Calculations on a slab model of the tetragonal HfO$_2$ (101) surface (P42/nmc, free-standing, 8 cation layers) (4 oxygen per 45 Å² of each face exchanged for 2 fluorine apiece, indices for lattice parameters 3.6, 3.6 and 5.2 Å) with LDA on r2SCAN+rVV10 geometries (remark: not checked against measurements; it may have no barrier to the lower form; only metastable) yield a size of the vacuum-level shift from one face to the other of 0.04 eV.

With r2SCAN+rVV10, we obtain for an unsupported (101) nanosheet comprising 8 cationic layers of m-Hf$_{0.5}$Zr$_{0.5}$O$_2$ (P21/c) (hafnium and zirconium occupying alternate planes, 2 H$_2$O added to each face of the 41 Å² cell) (remark: not checked against measurements; sensitive to the arrangement of H) a size of the vacuum-level shift from one face to the other of 0.01 eV and an IE shift vs. bare film (from bulk E$_v$, avg. of both faces) of 0.88 eV.